Crystal; Symmetry; Theory; Volume [Å^3/atom]
AgPH₂S; P4₁, tetragonal; r2SCAN; 18.6
Zr₄Mg₃Si₂; Amm2, orthorhombic; r2SCAN; 20.9